{"compound": "clean Ru(10-10) surface after uptake of 26.2 F atoms/nm²", "system": "reaction F(g) → F(surface), 0.92 nm² cell", "method": "rev-vdW-DF2//r²SCAN+rVV10", "remark": "r2SCAN+rVV10 missed its lab check; a rebuilt layer, which a real surface needn't reach; its electronic state is in doubt; r2SCAN+rVV10's magnetism here may be an artefact", "average ΔE of reaction over the coverage range from zero to the present coverage [eV]": -3.60}
{"compound": "initially bare Cu2O(111), after adsorbing 0.8 HCl per nm²", "system": "reaction HCl(g) → HCl(surface, split or whole), 1.24 nm² cell", "method": "HSE06//r²SCAN+rVV10", "remark": "not checked against measurements; a rebuilt layer, which a real surface needn't reach", "average ΔE of reaction over the coverage range from zero to the present coverage [eV]": -1.24}
{"compound": "(11-20) face of 4H-SiC, initially bare, after uptake of 1.9 Cl per square nanometre", "system": "reaction 1/2 Cl2(g) → Cl(surface), 1.07 nm² cell", "method": "rev-vdW-DF2//r²SCAN+rVV10", "remark": "r2SCAN+rVV10 missed its lab check on metals", "average ΔE of reaction over the coverage range from zero to the present coverage [eV]": -2.17}
{"compound": "H-covered ZrN(100) at a coverage of 1.2 H atoms/nm², starting from the clean surface", "system": "reaction 1/2 H2(g) → H(surface), 0.84 nm² cell", "method": "r²SCAN+rVV10", "remark": "not checked against measurements", "average ΔE of reaction over the coverage range from zero to the present coverage [eV]": -0.28}